First-principles data

1. amorphous indium-gallium oxide (3:1 In:Ga), O atom (bonded to 4 In; 3.36 Å from the defect) at two interstitial H from a split H2 (charge 0; as one H on metal and a hydroxyl; the metals nearest to either H are In at 1.9 Å, In at 2.4 Å, Ga at 2.4 Å, In at 2.5 Å and In at 2.9 Å): LAK on r2SCAN geometries (remark: such values missed their lab check; a learned potential made the glass; the sign means little, as η is near 1) ¹⁷O C_Q -2.01 MHz
2. CH2CCH adsorbed on the Pt (111) facet: rev-vdW-DF2 shortest C-Pt distance (adsorbate C, surface Pt) 2.00 angstrom, C–H bond distance in the adsorbate 1.10 angstrom, maximum C–C bond distance in the adsorbate 1.46 angstrom
3. amorphous In-Ga-Zn oxide (In:Ga:Zn = 3:1:1), O atom (bonded to 3 In and 1 Zn; 3.18 Å from the defect) at an O vacancy (charge 0; the missing O was bonded to 2 In and 2 Zn; nearest metals Zn at 1.4 Å, Zn at 1.5 Å, In at 2.4 Å, In at 2.6 Å and Zn at 3.6 Å): r2SCAN meta-GGA (remark: not checked against measurements; a learned potential made the glass; with the core hole its sign may differ) O 1s binding energy shift in the initial-state approximation, relative to the O mean in the pristine film -0.17 eV, initial-state chemical shift of the O 1s XPS binding energy from the same atom's defect-free value -0.06 eV
4. gas-phase reaction WF6 + Si(OOH)(OSiH3)3 → W(OOSi(OSiH3)3)F5 + HF, second reactant: a molecular model of a hydroperoxide; surface modeled: silica: PBE0-D3(BJ)//ωB97X-D3(BJ) (remark: not checked against measurements; the new group bends back onto the metal, which a surface may not allow) reaction enthalpy ΔH_r (298 K) 7.3 kJ/mol
5. bare GaN(10-10), surface Ga atom (bonded to 3 N, and to F of the adsorbate; 0.1 Å above the adsorbate-free surface's top heavy atom) beside reacted NF3 (split into N2 (with N from the slab, on Ga) and 3 × F (on Ga)), coverage 1.01 per nm²: r2SCAN+rVV10 (remark: other products may be lower) smallest bonded Ga–N distance 1.85 angstrom, longest Ga–N bond length 2.01 angstrom, Ga–F(ads) bond length 1.78 angstrom
6. SiO2(101) surface in the α-cristobalite phase with a silanol number of 4.9 OH/nm² (single silanols), etch step (*O)3SiF + HCl(g) + NH3(g) → (*O)2SiClF + *OH + NH3(g) (HCl breaking the Si-O back bond, with NH3 as the proton's relay), computational cell spanning 1.63 nm² in the surface plane: RPBE//r2SCAN+rVV10 (remark: not checked against measurements; a proton is already shared or passed in the adsorbed state) total adsorption energy of the two co-adsorbed reactants (negative for exothermic adsorption) -1.09 eV
7. perovskite-phase BaTiO3 with Ca occupying 1 of the Ba sites and Zr occupying 1 of the Ti sites in 8 formula units, one quasirandom arrangement, vanishing stress tensor, sp. gr. R3m: GGA-PBEsol (remark: not checked against measurements) lowest Γ-point optical phonon frequency (40-atom cell, no LO-TO splitting) 59 cm^-1, highest optic-mode wavenumber at the Brillouin-zone centre (cell of 40 atoms, LO–TO splitting omitted) 798 cm^-1
8. reaction MoHCp(CO)3* → MoH(CO)3* + (Cp)* on Mo(110) precovered with 9.1 NH per nm², 1.75 nm² of surface per periodic cell: optB88-vdW//rev-vdW-DF2 (remark: the same calculation in rev-vdW-DF2 missed its lab check on clean surfaces' barriers; the layer has a lower arrangement that the search missed; the barrier may be far too high, as the path may not begin at the reactant's lowest pose; only an estimate, as no saddle converged; the clean surface's value is doubtful) ΔΔE_TS (covered − clean, each vs. gas phase) 1.92 eV
9. bare Ni(111), ordered monolayer of the alcohol C8H18O (R-OH → RO* + ½ H2, R = octyl), 3.85 molecules per nm², 1 per cell: rev-vdW-DF2 (remark: not checked against measurements) average reaction energy per adsorbate (uncoated surface and gas as reference, negative = favourable) -1.21 eV, SAM formation energy per area vs the unfunctionalized surface and gas-phase precursor (favorable when negative) -4.6 eV/nm², φ (uncoated substrate) 5.37 eV
10. beta-gallium oxide, (V_Ga–N_O) defect complex, Ga site with 4 O neighbours at a mean 1.84 Å and O site with 3 Ga neighbours at a mean 1.87 Å, magnetic moment 2 μ_B at q = 0 and 1 μ_B at q = -1: HSE06 hybrid DFT (remark: one charge is never the lowest (negative U); the host also self-traps holes; from an extrapolated curve; such barriers missed their lab check, and real ones can be far lower) classical hole trapping barrier from configuration-coordinate potential energy curves, defect charge -1 before capture 0.47 eV
11. Ag_i near the a-HfO2/a-InGaZn4O7 interface, a-InGaZn4O7, 3.7 Å from interface 2, bonding 4 O (charge +5) / 3 O + 3 Zn (charge +1): HSE06 hybrid DFT (remark: one site in one model; the glass itself may hold the carrier; includes a wider rearrangement of the stack; involves a charge at which the stack's own anions bond to each other; the defect moves or rebonds away from this site; not converged with the cell's size; its depth differs with its charge; includes rebonding) configuration coordinate displacement ΔQ for the +5/+3 transition 15.4 amu^½ Å
12. porous low-k organosilicate glass (SiCOH) with two methyl groups per three Si atoms (simulated as Si27C18O45H54), one NO molecule, at the transition state in the bottleneck of one simulation cell, centered 3.03 Å from the nearest atom of the unperturbed glass, shortest contact O···H 2.99 Å: r2SCAN+rVV10 (remark: the glass is a bond-switching model; the search can miss sites where the gas takes an electron or reacts; a lower path may be missing; the top is approximate, as no saddle converged) molecular Bader charge 0.00 e, ratio of the molecule's spin magnetic moment to its gas-phase value 0.99, separation of the bonded atoms in the molecule 1.165 angstrom, maximum displacement magnitude among the glass matrix atoms 0.11 angstrom, E_strain (glass) 0.00 eV
13. titanium silicon carbide (P63/mmc), diffusion of interstitial Li: RPBE on r2SCAN geometries (remark: not checked against measurements) migration barrier within the (001) plane 0.30 eV, upper-bound activation energy for migration in three dimensions 4.14 eV, dissolution energy of Li at the rate-limiting saddle point (reference: bulk lithium) 1.58 eV
14. Ag impurity at the coincidence interface of (110)-oriented Mo and (0001)-oriented Ru, minimum-energy site, one solute / 1.05 nm², 15:16 surface supercell match, θ = 24.7°, Ru strains 3% and 0.9%: r2SCAN meta-GGA (remark: an idealized interface, with no sites tried inside the Ru) nearest Ru neighbour distance from the Ag solute 2.57 angstrom, nearest Mo neighbour distance from the Ag solute 2.70 angstrom, Bader charge on the Ag solute atom -0.50 e, Voronoi volume of the Ag solute 16.7 Å3
15. hexagonal lanthanum oxide, (H_i–Zr_La) defect complex, charge 0, C1 but nearly Cs symmetry, local vibrational mode: the 5th highest of 5, mostly of atoms other than the defect's H: r2SCAN meta-GGA (remark: the structure may be metastable in r2SCAN; may lie within the host's longitudinal optical band) modal KE fraction (nearby O, 2nd highest value of 3) 0.06, squared amplitude of the normalised mass-weighted eigenvector on one O atom at a distance of 2.69 Å from the defect H 0.04, modal KE fraction (nearby O, 3rd highest value of 3) 0.03
16. orthorhombic Hf0.5Zr0.5O2(100) on amorphous SiO2, O atom (bonded to 1 Zr at 2.05 Å, 2 Hf at 2.08 to 2.20 Å and 1 La at 2.73 Å; bonded to the added La; 2.8 Å into the orthorhombic Hf0.5Zr0.5O2 from the interface) at an O vacancy with 2 La in place of Zr and Hf beside it (charge 0; 0.8 Å into the orthorhombic Hf0.5Zr0.5O2 from the interface) in a stack: r2SCAN ΔSCF on HSE06 geometries (remark: atoms' shifts narrowly missed their lab check; one small model of the interface; the alloy is an ordered stand-in) ΔE_B(O 1s) relative to the mean defect-free o-Hf0.5Zr0.5O2 line -0.22 eV
17. tetragonal strontium titanate, Pt_Ti defect, charge -1, spin 1/2, about C1 symmetry, nucleus: O with 1 Ti at 1.79 Å, 1 Pt at 2.17 Å and 3 Sr at 2.54 to 2.77 Å, 2.17 Å from the atom with the most spin: r2SCAN on HSE06 geometries (remark: some of the distortion may be the host's own) quadrupolar coupling constant χ of oxygen-17 -2.87 MHz, atomic spin population (Voronoi partitioning) 0.111 electrons
18. MeCp-precovered Ir(111) (1.9 ligands/nm²) with adsorbed CH3OH, 1.61 nm² of surface per periodic cell: rev-vdW-DF2 (remark: this method missed its lab check on clean surfaces) adsorption energy, with more negative values meaning stronger binding -0.54 eV
19. amorphous indium-zinc oxide (1:3 In:Zn), Zn atom (neighbours O at 1.96, 1.96, 1.97 and 2.04 Å; nearest metal Zn at 3.00 Å), pristine structure from quench run 6: r2SCAN meta-GGA (remark: not checked against measurements; a learned potential made the glass) Zn 1s binding energy shift in the initial-state approximation, relative to the Zn mean in the pristine film -0.23 eV
20. amorphous gallium-zinc oxide (5:1 Ga:Zn), Zn atom (neighbours O at 1.92, 1.97, 2.03, 2.10 and 2.37 Å; nearest metal Zn at 3.00 Å; 4.25 Å from the defect) at an O vacancy with two H 3.8 and 4.0 Å away (charge +1; as unbonded H and H on metal; the missing O was bonded to 3 Ga; the metals nearest to the vacant site are Ga at 1.7 Å, Ga at 2.1 Å, Ga at 2.5 Å, Ga at 3.0 Å and Ga at 3.4 Å): r2SCAN meta-GGA (remark: a learned potential made the glass; this form is never the stable one in HSE06) s-orbital spin population in the atom's PAW sphere 0.001 electrons, atomic p spin population (PAW sphere) 0.001 electrons, l = 2 spin population in the atom's PAW augmentation sphere 0.002 electrons
21. polar orthorhombic (Pca21) ZrO2 with Y on 6.25% of the cation sites and V on 6.25% of the cation sites, stress-free, one quasi-random Zr28Y2V2O64 cell, uniform polarization reversal through the tetragonal structure: DFT-LDA (remark: not checked against measurements) reaction energy of polarization switching, E_final − E_initial, without dopant rearrangement -1.7 meV per formula unit, switched charge density along c divided by two (P_s) 46.5 μC/cm2
22. RuAl(110)/Pca2_1-Hf0.5Zr0.5O2(001)/RuAl(110) heterostructure under short-circuit boundary conditions, film 8 cation planes thick, ordered alloy, RuAl (CsCl type) coherently strained to the film, abrupt single-domain model, polarization relative to cubic fluorite, top interface with 1/2 F added per outermost cation, polarized toward the top interface: r2SCAN+rVV10 (remark: the same calculation in HSE06 missed its lab check) electron injection barrier at the electrode from which the polarization points away 1.69 eV, conduction-band offset from the electrode Fermi level (P toward the interface) 2.18 eV, p-type SBH (polarization away from the interface) 2.91 eV, φ_Bp at the interface where P points from the film into the electrode 2.43 eV
23. diamond (carbon), Li_C defect, total spin moment of 2 μB in the +1 charge state and 3 μB in the 0 charge state: DD-r2SCAN (remark: the spin is unsure) (+/0) CTL above the VBM 1.12 eV, (+/0) CTL below the CBM 4.47 eV
24. I-substituted Ti5Si3(0001) (one Si replaced in the terminating Si/Ti plane), I moves off-site on relaxation: r2SCAN+rVV10 on rescaled rev-vdW-DF2 geometries (remark: the same calculation in rev-vdW-DF2 missed its lab check on pure metals; the slab may have a lower magnetic state; reference state: run without spin, though it may be magnetic) segregation energy relative to the equivalent site 5.1 Å below the surface (negative if this site is favored) -3.67 eV